DFT results

trigonal V₂FeBaAgNaO₈ in P3m1, #156; DFT-PBEsol (remark: doubtful: the cell and its end members may not have kept one structure); alloy formation enthalpy from the P-3m1 parent compounds Na₂BaFeV₂O₈ and Ag₂BaFeV₂O₈: 16.55 meV atom⁻¹